First-principles data

compound, symmetry, case, method, remark, result
Mn3Pd5CuPb, #25, (001) surface, r²SCAN, "on the second side of (001), S next to Pb and Pd, H to Pd", "dissociation barrier of adsorbed H2S (r2SCAN) 0.25 eV; E_a(H2S(g) dissociative adsorption, r2SCAN) 0.06 eV; r2SCAN transition-state energy for H2S dissociation 0.06 eV"
Ni2Ge, P63/mmc, (11-20) surface, r²SCAN, "on (11−20), next to Ni", dissociation barrier of adsorbed H2S (r2SCAN) 0.07 eV; r2SCAN transition-state energy for H2S dissociation -0.54 eV; r2SCAN energy of H2S fragments coadsorbed on neighboring sites -1.84 eV
CoNi2, P-3m1, (0001) surface, r²SCAN, "on (0001), nearest to Ni", dissociation barrier of adsorbed H2S (r2SCAN) 0.08 eV; r2SCAN transition-state energy for H2S dissociation -0.41 eV
Pd3As2P4, #61, (100) surface, r²SCAN, "on (100), nearest to As", dissociation barrier of adsorbed H2S (r2SCAN) 0.13 eV; r2SCAN transition-state energy for H2S dissociation -0.23 eV
NiAs-type PtBi, P63/mmc, (11-20) surface, r²SCAN, "on (11−20), nearest to Pt", dissociation barrier of adsorbed H2S (r2SCAN) 0.22 eV; r2SCAN transition-state energy for H2S dissociation -0.03 eV; r2SCAN energy of H2S fragments coadsorbed on neighboring sites -0.91 eV